Simulation summary

Compound; System; Method; Remark; Quadrupole coupling C_Q of ⁶⁷Zn [MHz]
reduced-density amorphous InGaZnO₄ (ρ = 5.24 g cm⁻³); "Zn atom (bonded to 4 O; 3.72 Å from the defect) at an O vacancy (charge 0; the missing O was bonded to 1 Ga and 2 Zn; nearest metals Ga at 1.6 Å, Zn at 1.7 Å, Zn at 2.1 Å, Zn at 2.9 Å and Ga at 3.0 Å)"; LAK on r²SCAN geometries; "such values missed their lab check; a learned potential made the glass; includes a lasting rearrangement of the glass"; 24.5